Computed values

A surface Rh atom (bonded to 9 Rh, and to Ru of the adsorbate; level with the adsorbate-free surface's top heavy atom) beside the adsorbed product of the step Ru(dmbd)(CO)3 → Ru(dmbd)(CO)2* + CO* (dmbd = 2,3-dimethylbutadiene) on adsorbate-free Rh(111) (surface coverage 1.01 nm⁻²) was studied in PBEsol ΔSCF on r2SCAN+rVV10 geometries (remark: its lab check passed, but had no case like this; the product may have lower forms), where its Rh 3d5/2 binding energy (referenced to the Fermi level, calibrated to one measured line) equals 306.91 eV and its Rh 3d5/2 BE shift from the substrate signal equals -0.30 eV.